Simulation summary

r²SCAN+rVV10 predicts that LiCoN [Pmma] has an energy of formation of -0.19 eV/atom.
VASP (PBE) gives In in Si(001) under H at Δμ = −0.4 eV a surface energy of 0.667 J/m², a clearing potential of -0.947 eV, a mean surface stress of 0.485 N/m, a distance to a phase boundary of 0.28 eV and a segregation energy of -0.852 eV.